Y2PTe (R-3m), As substituting for P, 7.69% As
functional: HSE
density of states N(E) averaged over approximately EF ± 0.4 eV: 0.303 states/eV per atom

wurtzite-stannite Cu₂MgSe₄Si, substitutional Cd on the Cu site (CdCu), on 1 of 8 sublattice sites
functional: r²SCAN
lattice parameter a: 8.051 angstrom
b-axis lattice constant: 6.845 angstrom
unit-cell parameter c: 6.563 angstrom
average of the 4 shortest interatomic distances from the doping site: 2.635 angstrom
atomic volume change ΔΩ/Ω0: 2.909 %

Ru2Cu7Al3 (P3m1), Zn substituting for Cu (next to 4 Al and 10 Cu), 14.3% Zn
functional: r²SCAN
lattice parameter a: 4.116 angstrom
unit-cell parameter c: 10.36 angstrom
average of the 14 shortest interatomic distances from the doping site: 2.734 angstrom
atomic volume change ΔΩ/Ω0: 1.596 %

Ga₃Pd₂Y₂ (C2/m), neutral missing Pd atom (VPd), 28 atoms per supercell
functional: rSCAN
density of states N(E) averaged over approximately EF ± 0.4 eV: 0.559 states/eV per atom